Within r2SCAN+rVV10, a surface Co atom (bonded to 9 Co, and to 2 C of the adsorbate; 0.3 Å above the adsorbate-free surface's top heavy atom) beside the adsorbed product of the step W(CO)5* → W(CO)4* + CO* (earlier: W(CO)6 dissociates at its bond to CO) on clean Co(0001) surface (1.19 nm⁻² coverage) (remark: the product may have lower forms) is found to have a d$_{min}$(Co–Co) of 2.45 angstrom, a d$_{max}$(Co–Co) of 2.60 angstrom, a length of the shortest cobalt–carbon bond to the adsorbate of 1.80 angstrom and a length of the longest cobalt–carbon bond to the adsorbed species of 1.85 angstrom.